Ti6Fe4ZnIn (space group I4/mmm) | AM05 | cell volume per atom 13.8 Å³ per atom
Sc3ZrAs2 (space group P-4m2) | HSEsol+SOC | calculated energy gap 0.00 eV